| formula | system | method | remark | zero-point energy contribution to the forward reaction barrier for hydrogen (¹H) [eV] | zero-point energy of the transition state minus that of the reactant state, with deuterium [eV] | change in reverse barrier height due to zero-point energy, H case [eV] | ZPE(transition state) − ZPE(final state) for deuterium [eV] | zero-point energy correction to the reaction energy, with hydrogen [eV] | change in reaction energy due to zero-point energy, deuterated [eV] |
|---|---|---|---|---|---|---|---|---|---|
| N dangling bond (backed by three Ga) near the interface of SiO2 on the polar faces of GaN | 0.8 Å into the GaN from interface 2, the N face, (000-1), of GaN against SiO2, total charge 0, reaction: N• + H2 → N-H + H | DFT (r2SCAN) | one path at one site in one model; a higher saddle may be missing; only H's modes are counted; not checked against measurements | 0.062 | 0.044 | 0.035 | 0.024 | 0.027 | 0.019 |
| host O atom near the interface of a-HfO2 on a-In3GaZn2O8 | 2.5 Å into the amorphous In3GaZn2O8 from interface 1, total charge +1, reaction: O-H → H on another O, sought towards the channel's middle | DFT (r2SCAN) | one path at one site in one model; only H's modes are counted; not checked against measurements | -0.132 | -0.094 | -0.122 | -0.087 | -0.010 | -0.007 |
| a C dangling bond (backed by three Si) near the interface of SiO2 on the polar faces of 4H-SiC | 0.8 Å into the 4H-SiC from interface 2, the C face, (000-1), of 4H-SiC against SiO2, total charge +1, reaction: C-H + H in a bond of the channel → bare C + H2 | DFT (r2SCAN) | one path at one site in one model; an end point may not be fully relaxed; more than one step, with one saddle converged; the path dips below its start; only H's modes are counted; the same calculation in HSE06 missed its lab check | -0.191 | -0.135 | 0.043 | 0.031 | -0.234 | -0.166 |
| Si2=N• dangling bond near the Si3N4/Si(001) interface | 0.0 Å into the Si from interface 2, total charge 0, reaction: N• + H2 → N-H + H | DFT (r2SCAN) | one path at one site in one model; the released atom ends up bonded, not free; the reactants have a lower arrangement; only H's modes are counted, with one too many at the saddle; not checked against measurements | -0.043 | -0.030 | -0.091 | -0.065 | 0.048 | 0.034 |
| O vacancy in the near-interface region of crystalline monoclinic HfO2(001) on amorphous SiO2 | 6.0 Å into the amorphous SiO2 from interface 1, total charge 0, reaction: Si-Si + H2 → Si-H + H-Si | DFT (r2SCAN) | one path at one site in one model; an end point may not be fully relaxed; the path dips below its start; the reactants have a lower arrangement; only H's modes are counted; not checked against measurements | 0.039 | 0.028 | -0.103 | -0.073 | 0.142 | 0.101 |
| O vacancy in the near-interface region of crystalline monoclinic ZrO2(001) on amorphous SiO2 | 0.2 Å into the monoclinic ZrO2 from interface 1, total charge +1, reaction: H in the O vacancy → the vacancy + H on a nearby anion | DFT (r2SCAN) | one path at one site in one model; a route with other bond changes is lower; only H's modes are counted; not checked against measurements | -0.086 | -0.061 | -0.149 | -0.106 | 0.063 | 0.045 |
| As dangling bond with mixed Al/Ga/In back bonds (one of each) near the As-terminated In0.5Ga0.5As(001)/Al2O3 interface | 1.1 Å into the In0.5Ga0.5As from interface 1, the upper As-terminated (001) face of In0.5Ga0.5As against Al2O3, total charge +1, reaction: As-H → bare As + H in a nearby bond | DFT (r2SCAN) | one path at one site in one model; the bonds that change differ from those named; may include a change elsewhere in the stack; only H's modes are counted; not checked against measurements | -0.111 | -0.078 | -0.098 | -0.070 | -0.012 | -0.009 |
| O-vacancy defect near the interface of an amorphous Al2O3 film on amorphous In3GaZn2O8 | 0.4 Å into the amorphous Al2O3 from interface 1, total charge 0, reaction: the O vacancy + H2 → 2 H on its cations | DFT (r2SCAN) | one path at one site in one model; may include a change elsewhere in the stack; only H's modes are counted; not checked against measurements | -0.134 | -0.095 | -0.120 | -0.085 | -0.014 | -0.010 |
| a Si dangling bond (backed by three Si) near the interface of Al2O3 on Si(001) | 0.9 Å into the Si from interface 1, the upper (001) face of Si against Al2O3, total charge 0, reaction: Si• + H2O → Si-OH + H | DFT (r2SCAN) | one path at one site in one model; the bonds that change differ from those named; the released atom ends up bonded, not free; only H's modes are counted; not checked against measurements | -0.198 | -0.140 | -0.111 | -0.078 | -0.087 | -0.062 |
| host O atom near the interface of a-Al2O3 on a-InGa3Zn2O8 | 1.9 Å into the amorphous Al2O3 from interface 2, total charge +1, reaction: O-H → H on another O, sought towards the channel's middle | DFT (r2SCAN) | one path at one site in one model; only H's modes are counted; not checked against measurements | -0.140 | -0.099 | -0.150 | -0.106 | 0.010 | 0.007 |
| V_O near the interface of orthorhombic Hf0.5Zr0.5O2 with its (100) face on amorphous Al2O3 | 0.0 Å into the amorphous Al2O3 from interface 1, total charge 0, reaction: among the atoms of the O vacancy + H2, a step that breaks Al-H and Al-H and forms Zr-H and Hf-H | DFT (r2SCAN) | one path at one site in one model; a more direct path may be much lower; a higher saddle may be missing; more than one step, with one saddle converged; the products have a lower arrangement; only H's modes are counted, with one too many at the saddle; not checked against measurements | -0.061 | -0.043 | -0.038 | -0.027 | -0.023 | -0.017 |
| Si(001)/SiO2 system | Si dangling bond (backed by three Si, a model of the Pb1 centre) near the interface, 0.6 Å into the Si from interface 2, total charge 0, reaction: Si-H + NH3 → Si-NH2 + H2 | DFT (r2SCAN) | one path at one site in one model; an end point may not be fully relaxed; more than one step, with one saddle converged; the path dips below its start; only H's modes are counted; not checked against measurements | -0.175 | -0.124 | -0.015 | -0.011 | -0.160 | -0.113 |
| O-vacancy defect near the interface of an amorphous SiO2 film on amorphous InGaZnO4 | 3.3 Å into the amorphous InGaZnO4 from interface 1, total charge +1, reaction: H in the O vacancy → the vacancy + H on a nearby anion | DFT (r2SCAN) | one path at one site in one model; the reactants have a lower arrangement; only H's modes are counted; not checked against measurements | -0.061 | -0.043 | -0.188 | -0.133 | 0.128 | 0.090 |
| oxygen monovacancy in the near-interface region of HfO2/SiO2 on (001) Si0.75Ge0.25 under Si-matched in-plane strain | 0.3 Å into the Si0.75Ge0.25 from interface 1, the upper (001) face of Si0.75Ge0.25 against SiO2, total charge 0, reaction: Si-Si + HF → Si-F + H-Si | DFT (r2SCAN) | one path at one site in one model; only H's modes are counted; not checked against measurements | -0.154 | -0.109 | -0.072 | -0.051 | -0.081 | -0.057 |
| dangling bond on a silicon atom with two nitrogen and one oxygen nearest neighbors, in the vicinity of the Si2N2O/Si(001) interface | 3.4 Å into the amorphous Si2N2O from interface 2, total charge 0, reaction: Si• + H2O → Si-OH + H | DFT (r2SCAN) | one path at one site in one model; the bonds that change differ from those named; the released atom ends up bonded, not free; only H's modes are counted; not checked against measurements | -0.231 | -0.164 | -0.102 | -0.072 | -0.129 | -0.092 |
| an O vacancy near the interface of Al2O3 on Ga-terminated GaAs(001) | 0.1 Å into the amorphous Al2O3 from interface 1, the upper cation-terminated (001) face of GaAs against Al2O3, total charge +2, reaction: H in the O vacancy + H on a nearby anion → the vacancy + H2 | DFT (r2SCAN) | one path at one site in one model; the reactants have a lower arrangement; only H's modes are counted, with one too many at the saddle; not checked against measurements | -0.115 | -0.082 | -0.010 | -0.007 | -0.105 | -0.074 |
| Si dangling bond (two Si and one O back bonds) near the interface of HfO2 on Si(001) with a SiO2 interlayer | 0.6 Å into the Si from interface 1, the upper (001) face of Si against SiO2, total charge 0, reaction: Si• + H2S → Si-SH + H | DFT (r2SCAN) | one path at one site in one model; the released atom ends up bonded, not free; more than one step, with one saddle converged; only H's modes are counted, with one too many at the saddle; not checked against measurements | 0.038 | 0.027 | 0.027 | 0.019 | 0.011 | 0.008 |
| N3≡Ga• dangling bond near the SiO2/Al0.25Ga0.75N polar-face interfaces | 0.6 Å into the Al0.25Ga0.75N from interface 1, the metal face, (0001), of Al0.25Ga0.75N against SiO2, total charge 0, reaction: Ga• + H2O → Ga-OH + H | DFT (r2SCAN) | one path at one site in one model; the released atom ends up bonded, not free; may include a change elsewhere in the stack; the reactants have a lower arrangement; the products have a lower arrangement; only H's modes are counted, with one too many at the saddle; not checked against measurements | -0.218 | -0.155 | -0.011 | -0.007 | -0.208 | -0.147 |
| regular Al–O bond near the interface between amorphous InGaZn4O7 and amorphous Al2O3 on top of it | 0.9 Å into the amorphous Al2O3 from interface 1, total charge 0, reaction: Al-O + H2 → Al-H + H-O | DFT (r2SCAN) | one path at one site in one model; the reactants have a lower arrangement; only H's modes are counted, with one too many at the saddle; not checked against measurements | -0.017 | -0.012 | -0.077 | -0.055 | 0.060 | 0.042 |
| O-vacancy defect near the interface of an amorphous HfO2 film on amorphous InGaZnO4 | 6.3 Å into the amorphous InGaZnO4 from interface 1, total charge +1, reaction: H in the O vacancy → the vacancy + H on a nearby anion | DFT (r2SCAN) | one path at one site in one model; only H's modes are counted; not checked against measurements | -0.070 | -0.050 | -0.193 | -0.137 | 0.123 | 0.087 |
| an O vacancy near the interface of amorphous HfO2 on amorphous Al2O3 | 0.9 Å into the amorphous Al2O3 from interface 1, total charge +2, reaction: H in the O vacancy + H on a nearby anion → the vacancy + H2 | DFT (r2SCAN) | one path at one site in one model; the reactants have a lower arrangement; only H's modes are counted, with one too many at the saddle; not checked against measurements | 0.005 | 0.003 | 0.053 | 0.037 | -0.048 | -0.034 |
| V_O near the interface of orthorhombic Hf0.5Zr0.5O2 with its (100) face on amorphous SiO2 | 0.3 Å into the orthorhombic Hf0.5Zr0.5O2 from interface 1, total charge +2, reaction: H in the O vacancy + H on a nearby anion → the vacancy + H2 | DFT (r2SCAN) | one path at one site in one model; an end point may not be fully relaxed; more than one step, with one saddle converged; the path dips below its end; only H's modes are counted, with one too many at the saddle; not checked against measurements | -0.018 | -0.013 | 0.107 | 0.076 | -0.125 | -0.089 |
| regular Si-O bond near the interface of SiO2 on Si0.5Ge0.5(001) strained to Si | 0.6 Å into the Si0.5Ge0.5 from interface 1, total charge 0, reaction: Si-O + H2 → Si-H + H-O | DFT (r2SCAN) | one path at one site in one model; the reactants have a lower arrangement; only H's modes are counted; not checked against measurements | -0.009 | -0.006 | -0.144 | -0.102 | 0.135 | 0.095 |
| O vacancy near the interface of SiO2 on relaxed Si0.25Ge0.75(001) | 0.1 Å into the Si0.25Ge0.75 from interface 1, total charge 0, reaction: Si-Si + H2 → Si-H + H-Si | DFT (r2SCAN) | one path at one site in one model; the reactants have a lower arrangement; only H's modes are counted; not checked against measurements | -0.074 | -0.052 | -0.123 | -0.087 | 0.049 | 0.034 |